How well do first-principles methods describe Ti2C (Fd-3m)?

Lattice constant a: calculated: GGA-PBE 8.636 Å; GGA-PBEsol 8.55 Å; r²SCAN 8.628 Å | expt.: 8.6 Å (ordered carbon vacancies, 33 at.% C)